{"formula": "tetragonal Al2CuIr2CrZr2", "sg": "#115", "xc": "r²SCAN", "site moments (Zr) [μB]": -0.08, "site moments (Cr) [μB]": 3.18, "site moments (Cu) [μB]": -0.04, "site moments (Al) [μB]": -0.04}